{"compound": "Cs6BeBi2Te", "space_group": "R-3m", "method": "r²SCAN+rVV10", "volume [Å³ per atom]": 53.4}
{"compound": "Rh13Al2", "space_group": "P-1", "method": "DFT-r2SCAN", "bulk modulus [GPa]": 258}
{"compound": "RuN2O2F4", "space_group": "C2/m", "method": "optB86b-vdW", "net magnetic moment [μB per atom]": 0.00}
{"compound": "Sc5Sb4Se", "space_group": "I4/m", "method": "DFT-r2SCAN", "volume [Å³ per atom]": 24.5}
{"compound": "zinc metaborate", "space_group": "I-4", "system": "temperature: 300, grain: 20, mass of: Zn, mass: 24.3", "method": "Boltzmann equation in the hybrid HSE06, with Zn's mass set to 24.3", "mean lattice thermal conductivity in grains of 20 nm at 300 K by the Boltzmann equation in HSE06, with one element's mass changed [W/(m K)]": 9.75}
{"compound": "LiGaSi7P2", "space_group": "P3m1", "method": "DFT-HSE06", "net magnetic moment [μB per atom]": 0.00}
{"compound": "Sc3MgAl12", "space_group": "Im-3m", "system": "spin-orbit: if heavy", "method": "DFT-r2SCAN", "resistivity at 300 K of a square wire 8 nm wide in r2SCAN, with any correction for spin-orbit coupling [μΩ cm]": 34.0}
{"compound": "pyrochlore Gd2Mn2O7", "method": "DFT-r2SCAN", "volume [Å³ per atom]": 11.3}
{"compound": "YWN3", "space_group": "Pna21", "system": "(100) surface", "method": "DFT-r2SCAN", "surface energy [J/m²]": 1.31}
{"compound": "LiCr2Te4", "space_group": "C2/m", "system": "(100) surface", "method": "DFT-r2SCAN", "surface energy [J/m²]": 0.22}
{"compound": "3R-CuRhO2", "system": "temperature: 300, mass of: O, mass: 40.0", "method": "Boltzmann equation in r²SCAN+U, with O's mass set to 40", "share of the lattice thermal conductivity that is tunnelling between modes at 300 K by the Boltzmann equation in r2SCAN+U, with one element's mass changed [%]": 0.18, "share of the heat-carrying phonons' scattering that is by four-phonon collisions at 300 K by the Boltzmann equation in r2SCAN+U, with one element's mass changed [%]": 18.3, "free path beyond which half of the heat is carried at 300 K by the Boltzmann equation in r2SCAN+U, with one element's mass changed [nm]": 69.7, "lattice thermal conductivity along a at 300 K by the Boltzmann equation in r2SCAN+U, with one element's mass changed [W/(m K)]": 52.17, "lattice thermal conductivity along b at 300 K by the Boltzmann equation in r2SCAN+U, with one element's mass changed [W/(m K)]": 52.17, "lattice thermal conductivity along c at 300 K by the Boltzmann equation in r2SCAN+U, with one element's mass changed [W/(m K)]": 45.81}
{"compound": "Ni5Ga2Te2", "space_group": "P-3m1", "method": "DFT-r2SCAN", "remark": "the magnetic order is undecided", "largest atomic moment [μB]": 0.17, "magnetisation [T]": 0.04, "size of the spin polarisation at Fermi level [%]": 16, "lead of parallel spins over the best other order [meV per magnetic atom]": 1}
{"compound": "MnVO3", "space_group": "Cc", "method": "r²SCAN+U", "shear modulus [GPa]": 79, "Young's modulus [GPa]": 205}
{"compound": "tetrafluorophosphorane", "space_group": "Pnma", "method": "r²SCAN+rVV10", "shear modulus [GPa]": 7, "Young's modulus [GPa]": 18}
{"compound": "IrPtSb3", "space_group": "R-3", "method": "DFT-r2SCAN", "bulk modulus [GPa]": 122}
{"compound": "Zr4Ni4Cu3In3Sn", "space_group": "R3m", "method": "DFT-HSE06", "volume [Å³ per atom]": 16.5}
{"compound": "Rb12Th6Se19", "space_group": "P-1", "method": "r²SCAN+rVV10", "net magnetic moment [μB per atom]": 0.00}
{"compound": "LiZr2Ir2CuSn2", "space_group": "R3m", "method": "r²SCAN+rVV10", "net magnetic moment [μB per atom]": 0.00}
{"compound": "LuHfIrPtSb2", "space_group": "R3m", "method": "r²SCAN+rVV10", "density [g/cm³]": 12.65, "energy above competing phases [meV/atom]": 24, "cohesive energy [eV/atom]": 6.24}
{"compound": "NaSrHgBi", "space_group": "P4/nmm", "method": "strained cells' stresses (r²SCAN+rVV10)", "longitudinal modulus, as AMSET was given it [GPa]": 57}
{"compound": "tetragonal tungsten disilicide", "space_group": "I4/mmm", "system": "spin-orbit: if heavy", "method": "the Boltzmann equation for a metal (r²SCAN, scaled by Ziman's formula, with PBEsol's spin-orbit correction)", "phonon-limited resistivity at 77 K by Ziman's formula in r2SCAN, with any correction for spin-orbit coupling [μΩ cm]": 1.03}
{"compound": "Co2Ni", "space_group": "Pnma", "method": "DFT-r2SCAN", "volume [Å³ per atom]": 10.6}
{"compound": "Zr2S", "space_group": "P6_3/mmc", "method": "r²SCAN, from the optical spectrum", "plasma energy of the free electrons [eV]": 2.72}
{"compound": "V3MoN4", "space_group": "P6_3/mmc", "system": "(10-18) surface plane", "method": "DFT-r2SCAN", "surface energy [J/m²]": 2.62}